DFT results

The reaction SiH2Cl2(g) → SiHCl2* + H* (dissociative adsorption; SiHCl2 goes to the Ge atom and H to the Si atom) at the two atoms of one dimer (bare Ge and bare Si) on 2×1-reconstructed clean Ge(001) (surface supercell of 2.56 nm²) was studied in r2SCAN+rVV10, where its length of the new Si-Ge bond in the product equals 2.38 Å and its length of the new H-Si bond in the product equals 1.49 Å.